First-principles data

clean Ru(0001) surface, reaction Ru(tmm)(CO)3 → C7H5O3Ru* + H* (by C-H scission; Ru(tmm)(CO)3 = tricarbonyl(trimethylenemethane)ruthenium) at a full inhibitor layer of 3-hexyne (bound by hexyne → C6H9* + ½ H2; 3.2 per nm²), 1.57 nm² cell, gas at 10 Pa | transition-state theory on rev-vdW-DF2//r²SCAN+rVV10 (remark: not checked against measurements; assumes that the H is carried off; the inhibitors move aside, over an unknown barrier; with estimated vibrations) | log10 of the net rate per site in s⁻¹ at 150 °C, ignoring competing reactions -20.9 | log10 of the net rate per site in s⁻¹ at 250 °C, ignoring competing reactions -17.2 | log10 of the net rate per site in s⁻¹ at 350 °C, ignoring competing reactions -14.6
monoclinic ZrO₂(-111), hydroxylated (4.5 bridging OH per nm²), reaction O-H* + Ru(EtCp)2 → O-Ru(EtCp)* + EtCpH (Ru(EtCp)2 = bis(ethylcyclopentadienyl)ruthenium) at a full inhibitor layer of butylphosphonic acid (bound by BuPO3H2 + OH* → PC4H10O3* + H2O; 4.5 per nm²), 1.33 nm² cell, gas at 10 Pa | transition-state theory on ωB97M-V//r²SCAN+rVV10 (remark: not checked against measurements; from a constrained structure, not a true saddle; the final products' energy is unknown; the reference layer relaxed to a lower form; with estimated vibrations) | log10 of the net rate per site in s⁻¹ at 150 °C, ignoring competing reactions -113.5 | log10 of the net rate per site in s⁻¹ at 250 °C, ignoring competing reactions -92.1 | log10 of the net rate per site in s⁻¹ at 350 °C, ignoring competing reactions -77.6